First-principles data

| Crystal | Space group | System | Theory | Remark | Energy of formation [eV] |
|---|---|---|---|---|---|
| WMoCuAl5 | P4/mmm | neutral Al-on-W antisite, 32-atom cell, from the pure elements | MACE-MPA-0 (machine-learned potential) | - | 0.6 |
| Hf₃S₃Se₂Te | P3m1 | neutral point defect S_Te, 36-atom supercell, elemental reference states | mBEEF | doubtful: it includes the strain energy of another functional's geometry | -1.4 |
| Br₆Cd₂Sn | C2/m | neutral point defect V_Br (next to 1 Cd and 2 Sn), 36-atom supercell, elemental reference states | HSE06+D3(BJ) | doubtful: it includes the strain energy of another functional's geometry | 3.1 |
| AlHfInZr | P4mm | neutral point defect Zr_Hf, 32-atom supercell, elemental reference states | PET-OMat-S (machine-learned potential) | - | -0.3 |
| WPdNi2Ge2 | P4mm | neutral Ge-on-Pd antisite, 24-atom cell, from the pure elements | r²SCAN+rVV10 | - | 1.5 |
| Hf6MnAs2 | P31m | neutral Hf vacancy (14-fold site), 27-atom cell, from the pure elements | GGA-PBEsol | - | 2.4 |
| As₇GaIn₆ | I-4m2 | neutral point defect V_As (site 2 of 4), 28-atom supercell, elemental reference states | GGA-PBEsol | - | 2.3 |
| Hf₃S₇SeTi | Cm | neutral point defect Se_S (site 3 of 7), 36-atom supercell, elemental reference states | SevenNet-l3i5 (machine-learned potential) | doubtful: it includes the strain energy of another functional's geometry | 0.4 |
| Au₂Ga₂Y | I4/mmm | neutral point defect Auᵢ, 25-atom supercell, elemental reference states | rSCAN | doubtful: it includes the strain energy of another functional's geometry | 1.1 |
| Al₆As₇B | R3m | neutral point defect V_B, 56-atom supercell, elemental reference states | HSE06 hybrid DFT | doubtful: it includes the strain energy of another functional's geometry | 0.7 |
| RuTiV₂ | F-43m | neutral point defect v_Ti, 32-atom supercell, elemental reference states | r2SCAN meta-GGA | - | 3.2 |
| C₃Hf₂Mo₂ | P-1 | neutral point defect V_C (next to 3 Hf and 3 Mo), 35-atom supercell, elemental reference states | GGA-PBEsol | - | 1.8 |